Calculated properties

harmonic transition-state theory on rev-vdW-DF2 gives oxygen-assisted abstraction NH3* + O* → NH2* + OH* on Mo(110) precovered with 10.7 O per nm² (surface cell area 1.12 nm²) (remark: this method missed its lab check on clean surfaces' barriers; the layer has a lower arrangement that the search missed; the layer rearranges into a higher form than its reference, and a lower one may exist) a log10 of the forward rate constant in s⁻¹ (200 °C, per site at unit coverages) of 0.4, a log10 of the forward rate constant in s⁻¹ (300 °C, per site at unit coverages) of 2.5, a log10 of the forward rate constant in s⁻¹ (400 °C, per site at unit coverages) of 4.0 and a log10 of the backward rate constant in s⁻¹ (300 °C, per site at unit coverages) of 4.9.
harmonic transition-state theory on rev-vdW-DF2 predicts that cleavage of H from the cyclic adsorbate cyclo[C(CH(CH3)2)CHCHC(CH3)(O)CHCH]*, leaving cyclo[C(CH(CH3)2)CHCC(CH3)(O)CHCH]* and H*, on Ru(10-15) (remark: this method missed its lab check on barriers) has a log10 of the forward rate constant in s⁻¹ (200 °C) of 7.3, a log10 of the forward rate constant in s⁻¹ (300 °C) of 8.2, a log10 of the forward rate constant in s⁻¹ (400 °C) of 8.8 and a log10 of the backward rate constant in s⁻¹ (300 °C, per site at unit coverages) of 6.3.
harmonic transition-state theory on optB88-vdW//rev-vdW-DF2 predicts that the dissociation of adsorbed cyclo[CH(O)CHCHCHCHCH] into adsorbed C6H6 and O on the Rh(111) surface (remark: the same calculation in rev-vdW-DF2 missed its lab check on barriers) has a log10 of the forward rate constant in s⁻¹ (200 °C) of 5.9, a log10 of the forward rate constant in s⁻¹ (300 °C) of 7.2, a log10 of the forward rate constant in s⁻¹ (400 °C) of 8.1 and a log10 of the backward rate constant in s⁻¹ (300 °C, per site at unit coverages) of -1.8.
harmonic transition-state theory on r2SCAN+rVV10//rev-vdW-DF2 predicts that cyclo[C(CHCH)CHCHCHCH]_ad + O_ad → cyclo[C(CHC)CHCHCHCH]_ad + OH_ad on the (111) surface of Ir (remark: the same calculation in rev-vdW-DF2 missed its lab check on barriers) has a log10 of the forward rate constant in s⁻¹ (200 °C, per site at unit coverages) of -1.0, a log10 of the forward rate constant in s⁻¹ (300 °C, per site at unit coverages) of 1.5, a log10 of the forward rate constant in s⁻¹ (400 °C, per site at unit coverages) of 3.3 and a log10 of the backward rate constant in s⁻¹ (300 °C, per site at unit coverages) of 4.0.